DFT results

Within r²SCAN+rVV10, a neutral vacant germanium site in trigonal Ge5As2Te8 [No. 164] (Ge-rich) is found to have a defect formation energy of -0.38 eV.
Within r²SCAN, a dilute solid solution of antimony in hexagonal Zr2Co3Ga [No. 194] is found to have a heat of solution of Sb of -0.63 eV, a heat of solution of Sb at saturation of 1.03 eV and a change of volume by one atom of Sb of 7.7 Å³.